First-principles data

| Compound | Symmetry | System | Theory | Result |
|---|---|---|---|---|
| ZrRhGa | Amm2 | - | LDA | density of states within about 0.4 eV of the Fermi level 0.744 states/eV per atom |
| CaMgLaAg | P4mm, No. 99 | - | PBEsol | lowest optical phonon at the zone centre (negative if imaginary) 83.41 cm⁻¹ |
| ordered Ba0.5Sr0.5Ge | Pmc21, No. 26 | - | PBEsol | density of states within about 0.4 eV of the Fermi level 0.451 states/eV per atom |
| Sr2RuFeO6 | C2/m, No. 12 | neutral strontium monovacancy, simulation box of 40 atoms | r2SCAN | net spin moment of the cell 29.95 μB; largest spin moment on one atom 3.907 μB |